Computed values

PET-OMat-S (machine-learned potential) gives HfSTe (space group P-6m2) (remark: doubtful: it includes the strain energy of another functional's geometry) an enthalpy of formation of -1.0 eV per atom. MACE-MPA-0 (machine-learned potential) predicts that ScZrSnN (space group P-6m2) has an enthalpy of formation of -1.2 eV per atom. r2SCAN predicts that BaPb2GaO4F (space group I4/mcm) has an enthalpy of formation of -2.1 eV per atom. LDA gives Sr2SOCl2 (space group C2) an enthalpy of formation of -2.4 eV per atom.